Simulation summary

compound & symmetry & system & method & result \\
\hline
AuAgCl6 (gold silver chloride) & R-3 & -1.5% biaxial strain in the (0001) plane, other dimensions held & PBEsol+D3(BJ)-ATM & lowest optical phonon frequency at Γ (imaginary shown as negative) 59.72 cm^-1 \\
Cd2Mg2SSe3 & P3m1 & - & TASK & computed Eg (direct) 2.855 eV \\